First-principles data

Crystal  Symmetry  Case  Theory  Result
orthorhombic Rh<sub>3</sub>Co<sub>7</sub> intermetallic  No. 38  -  SevenNet-l3i5 (machine-learned potential)  ΔE<sub>f</sub> 0.04 eV atom⁻¹
tetragonal SrCaAg intermetallic  No. 107  (100) surface, d<sub>slab</sub> = 5.7 Å  EV93  density of states within about 0.2 eV of the Fermi energy 0.842 states/eV per atom